DFT results

Sr2CaO3 (P-3m1, #164), neutral vacancy on the calcium sublattice (VCa), biaxial ε∥ = -2.4% in (0001) ({111} in cubic indices), 24 atoms/cell / DFT-PBE / mean outward displacement of first-shell atoms from the defect site: 0.192 angstrom / max. displacement of host atoms: 0.193 angstrom
Mg2Ni3P (R-3m, #166), neutral antisite phosphorus on the magnesium sublattice (PMg), calculated in a cell of 24 atoms / DFT-PBE / mean outward displacement of first-shell atoms from the defect site: -0.002 angstrom / max. displacement of host atoms: 0.259 angstrom